La2IrGe3 (space group P6/mmm), Pd substituting for Ir, 1 in 4 | r2SCAN-L (remark: doubtful: it includes the strain energy of another functional's geometry) | substitutional energy: -0.2 eV
In$_4$Al$_4$P$_7$As (space group #6), substitutional germanium on the indium site (site 3 of 4), 1 out of 8 | hybrid DFT (HSE06) (remark: doubtful: it includes the strain energy of another functional's geometry) | substitutional energy: 1.4 eV
MgCd$_2$Hg$_2$Te$_5$ (space group #22), substitutional bismuth on the tellurium site (next to 4 Hg), 1 out of 15 | DFT (r2SCAN) | substitutional energy: 1.4 eV
La$_3$BiO$_6$ (space group #148), substitutional phosphorus on the oxygen site (site 2 of 2), 1 out of 24 | BEEF-vdW (remark: doubtful: it includes the strain energy of another functional's geometry) | substitutional energy: 5.2 eV
Ca2Pt2In3Sn (space group Cm), Na substituting for Ca (next to 8 In, 3 Pt and 2 Sn), 1 in 8 | hybrid DFT (HSE06) (remark: doubtful: it includes the strain energy of another functional's geometry) | substitutional energy: 1.2 eV
TiAu$_4$ (space group #12), substitutional lithium on the titanium site, 1 out of 6 | hybrid DFT (HSE06) | substitutional energy: -0.4 eV
Mo$_2$AlC (space group #160), substitutional niobium on the molybdenum site (site 2 of 2), 1 out of 14 | MACE-MPA-0 (machine-learned potential) | substitutional energy: -0.8 eV
Sc$_2$CoAl$_4$Ge$_2$ (space group #139), substitutional copper on the germanium site, 1 out of 8 | DFT-PBEsol | substitutional energy: 1.2 eV
BaHfN$_2$ (space group #129), substitutional tantalum on the hafnium site, 1 out of 8 | SevenNet-l3i5 (machine-learned potential) | substitutional energy: 0.8 eV
Heusler TiCo$_2$Al, substitutional yttrium on the titanium site, 1 out of 8 | DFT-PBEsol | substitutional energy: 1.8 eV
YNi$_3$Zn$_2$ (space group #65), substitutional lanthanum on the yttrium site, 1 out of 6 | DFT (r2SCAN) | substitutional energy: 0.4 eV
Ba$_2$In$_2$Bi$_2$P (space group #12), substitutional tin on the bismuth site, 1 out of 8 | PET-OMat-S (machine-learned potential) | substitutional energy: 0.1 eV
CsSnSb (space group P3m1), Se substituting for Sb, 1 in 9 | r2SCAN+D3(BJ) (remark: doubtful: it includes the strain energy of another functional's geometry) | substitutional energy: -0.2 eV
Mg$_3$La$_4$Y (space group #123), substitutional lutetium on the yttrium site, 1 out of 4 | OFR2 (remark: doubtful: it includes the strain energy of another functional's geometry) | substitutional energy: 0.0 eV
Mg$_2$GaAl$_3$O$_8$ (space group #160), substitutional fluorine on the oxygen site (next to 3 Al and 1 Mg), 1 out of 32 | DFT-PBEsol | substitutional energy: 1.5 eV
3R-CuAlO$_2$, substitutional iridium on the aluminum site, 1 out of 7 | hybrid DFT (HSE06) | substitutional energy: 6.5 eV
monoclinic Ba$_2$BiSbO$_6$, substitutional hafnium on the bismuth site, 1 out of 4 | DFT (r2SCAN) (remark: doubtful) | substitutional energy: -5.7 eV
B2 IrAl, substitutional arsenic on the iridium site, 1 out of 16 | r2SCAN+SOC | substitutional energy: 3.9 eV
tetragonal BaWO$_4$, substitutional ruthenium on the tungsten site, 1 out of 8 | r2SCAN+rVV10 | substitutional energy: 6.4 eV
chalcopyrite AgAlS2 (space group I-42d), Ru substituting for Ag, 1 in 10 | DFT-PBEsol | substitutional energy: 2.6 eV
TaNbCAs (space group #164), substitutional silicon on the arsenic site, 1 out of 8 | SevenNet-0 (machine-learned potential) | substitutional energy: 0.3 eV
La$_3$RuTe$_2$ (space group #139), substitutional potassium on the lanthanum site (6-fold site), 1 out of 15 | PET-MAD-S 1.6 (machine-learned potential) | substitutional energy: 1.3 eV
YCu$_6$O$_8$ (space group #225), substitutional nitrogen on the oxygen site, 1 out of 32 | DFT (LDA) (remark: doubtful: it includes the strain energy of another functional's geometry) | substitutional energy: 3.2 eV
TiMo$_3$ (space group #225), substitutional tantalum on the titanium site, 1 out of 8 | PET-MAD-S 1.6 (machine-learned potential) | substitutional energy: 0.1 eV